With r2SCAN+rVV10, we obtain for the (01-18) surface plane of CaSn3Te4 (space group R-3m) a surface energy σ of 0.3 J/m².

Calculations on ZrCuSn2 (space group P4/nmm) with r²SCAN yield a mean atomic volume of 20 Å3/atom.

Calculations on PtBi3 (space group Im-3) with r²SCAN yield a compression modulus of 73 GPa.

With r²SCAN, we obtain for an isolated Cr solute atom in GaTi8N4 (space group I4/m) a Cr solution enthalpy of 0.24 eV, a solution enthalpy ΔH_sol of Cr at the solid solubility limit of 0.24 eV and a volume change per Cr solute atom of 1.2 Å^3.

With r2SCAN+rVV10, we obtain for the (001) surface plane of hafnium silicon selenide (space group P4/nmm) a surface energy σ of 0.4 J/m².

Calculations on CaMg4Ga2 (space group Cmmm) with r²SCAN yield a modulus of elasticity in shear of 27 GPa and a Young's modulus of 67 GPa.

Calculations on Hf2AlN MAX phase with r2SCANh yield a ΔE_f of -1.2 eV per atom.

With r²SCAN, we obtain for SrCuGe3 (space group I4mm) a compression modulus of 72 GPa.

With r²SCAN, we obtain for the (01-12) surface plane of sodium sulfite (space group P-3) a surface energy σ of 0.5 J/m².

With r²SCAN, we obtain for ScPtCu2 (space group P4/mmm) a modulus of elasticity in shear of 37 GPa and a Young's modulus of 102 GPa.

With r²SCAN, we obtain for TiAg3 (space group P4/nmm) an average formation energy E_f for a vacancy set of 1.15 eV.

Calculations on NdMnO4 (space group I41/amd) with r2SCAN+U (remark: 4f levels left out) yield a calculated E_g^dir of 1.94 eV.

Calculations on NaV2O5 (space group Pmmn) with r2SCAN+U yield a theoretical density of 3.49 g/cc and an energy above the lowest-energy combination of other phases of -4 meV atom⁻¹. When NaV2O5 (α', Pmn21) is measured, the density is 3.42 g/cm³ (directly measured density).

Calculations on the (0001) surface plane of CeCuGeH (space group P-3m1) with r²SCAN (remark: on the Cu side of (0001), next to Cu) yield an E_a(H2(g) dissociative adsorption, r2SCAN) of 0.418 eV and a r2SCAN TS energy for H2 dissociation relative to the gas-phase molecule and clean surface of 0.42 eV.

Calculations on MnMoN2 (space group Pbcm) with r²SCAN yield a theoretical density of 7.39 g/cc, an energy above the lowest-energy combination of other phases of 11 meV atom⁻¹ and an energy of cohesion of 5.24 eV per atom.

With r²SCAN, we obtain for the (103) surface plane of SrCu2Ge2 (space group I4/mmm) a ΔE_ads(H2O) at the r²SCAN level of -0.63 eV, a ΔE_ads(NH3) at the r²SCAN level of -0.69 eV and an E_ads(H2O) − E_ads(NH3) (r2SCAN) of 0.058 eV.